{"formula": "YCrO3", "sg": "Pnma", "case": "(100) surface, 8.4 Å film", "xc": "DFT (r2SCAN)", "remark": "not the ground state", "largest on-site spin moment [Bohr magnetons]": 2.826}
{"formula": "rutile O2Ru", "case": "(100) face, 8.9 Å thick film", "xc": "DFT-PBEsol", "surface energy [J/m2]": 1.65}
{"formula": "CSi11", "sg": "Cm, #8", "case": "neutral vacancy on the silicon sublattice (site 2 of 11), 36-atom supercell, Si-rich conditions", "xc": "revPBE", "remark": "doubtful: it includes the strain energy of another functional's geometry", "defect formation energy [eV]": 2.29}
{"formula": "O4SiZr", "sg": "I-4m2, #119", "case": "(100) face, 9.3 Å thick film", "xc": "RPBE", "remark": "doubtful: it includes the strain energy of another functional's geometry", "surface energy [J/m2]": 0.51}
{"formula": "Al2Cl3Ga2P3", "sg": "C2, #5", "case": "(100) face, 5.1 Å thick film", "xc": "DFT-PBEsol", "valence band maximum below the vacuum level [eV]": 5.30}
{"formula": "GePdPt2Si3Ti", "sg": "Pm, #6", "xc": "DFT-PBEsol", "DOS near E_F (about ±0.4 eV) [states/eV per atom]": 0.491}
{"formula": "4H-BaMn2O6Sr", "xc": "DFT-PBE", "remark": "not the ground state", "magnetization M [Bohr magnetons per atom]": 0.60}
{"formula": "Br4CdHg", "sg": "C2/m, #12", "case": "two-dimensional (2D) nanosheet, 2-layer", "xc": "PBE+D3(BJ)", "m_e* [mₑ]": 0.37}
{"formula": "InAl3N4", "sg": "P3m1", "case": "(11-20) surface, 4.8 Å film", "xc": "DFT-PBEsol", "CBM depth below vacuum [eV]": 4.14}
{"formula": "BaCaLi2Zn2", "sg": "Amm2, #38", "xc": "DFT-PBE", "DOS near E_F (about ±0.4 eV) [states/eV per atom]": 0.697}
{"formula": "CuIr", "sg": "R-3m, #166", "case": "(11-20) face, 6.7 Å thick film", "xc": "DFT (r2SCAN)", "⟨d_NN⟩ [Å]": 2.551, "film thickness (nucleus to nucleus) [Å]": 5.249, "smallest interatomic separation [Å]": 2.539}
{"formula": "Co2NbSb2Sc", "sg": "R3m, #160", "case": "(11-20) face, 6.3 Å thick film", "xc": "DFT (LDA)", "work function φ [eV]": 4.37}
{"formula": "rutile SnO2", "sg": "P42/mnm", "case": "(101) surface, 10.8 Å film", "xc": "HSE06@PBE", "CBM depth below vacuum [eV]": 6.59, "measured": "SnO2 (P42/mnm): electron affinity 4.8 eV"}
{"formula": "Ge3N8Si3", "sg": "C2, #5", "case": "neutral copper interstitial, 28-atom supercell, elemental reference states", "xc": "MACE-MPA-0 (machine-learned potential)", "defect formation energy [eV]": 4.70}
{"formula": "GeO8SiZr2", "sg": "I-4, #82", "case": "neutral vacancy on the oxygen sublattice (next to 1 Ge), supercell of 24 atoms", "xc": "DFT-PBEsol", "maximum host-atom displacement [Å]": 0.344}
{"formula": "Ni2Ge", "sg": "P63/mmc", "case": "(10-10) surface, 3.4 Å film", "xc": "DFT-PBEsol", "surface energy [J/m2]": 1.80}
{"formula": "CdO", "sg": "Fm-3m", "case": "(110) surface, 6.8 Å film", "xc": "DFT-PBE", "⟨d_NN⟩ [Å]": 2.271, "film thickness (nucleus to nucleus) [Å]": 4.881, "smallest interatomic separation [Å]": 2.261}
{"formula": "Pb2SnSe2Te", "sg": "Imm2", "case": "(100) surface, 8.7 Å film", "xc": "hybrid DFT (HSE06)", "valence band maximum below the vacuum level [eV]": 4.75}
{"formula": "LuO3Y", "sg": "R32, #155", "case": "neutral vacancy on the oxygen sublattice (site 1 of 2), 30-atom supercell, elemental reference states", "xc": "DFT-PBE", "defect formation energy [eV]": 6.62}
{"formula": "GeN4Si2", "sg": "Pm, #6", "case": "oxygen replacing nitrogen (site 5 of 8), 1-in-16 replacement", "xc": "PBE+D3(BJ)", "calculated largest gap near E_F [eV]": 3.038, "calculated occupied-unoccupied gap [eV]": 0.000}
{"formula": "ScSi2Yb", "sg": "Amm2, #38", "case": "gallium replacing silicon (8-fold site), with 25% gallium and +0.75% equibiaxial strain parallel to (100) in the ordered crystal's frame", "xc": "DFT-PBE", "remark": "doubtful", "DOS near E_F (about ±0.4 eV) [states/eV per atom]": 0.629}
{"formula": "CaO4S", "sg": "F-43m, #216", "case": "(110) face, 6.0 Å thick film", "xc": "DFT (r2SCAN)", "remark": "doubtful: it includes the strain energy of another functional's geometry", "surface energy [J/m2]": 0.21}
{"formula": "Fe5Ni", "sg": "Cmmm", "case": "(010) surface, 5.9 Å film", "xc": "DFT-PBEsol", "surface energy [J/m2]": 2.75}
{"formula": "BiLaO6Ti2", "sg": "R32, #155", "case": "chlorine replacing oxygen (3-fold site), 1-in-18 replacement", "xc": "LAK", "DOS near E_F (about ±0.4 eV) [states/eV per atom]": 0.443}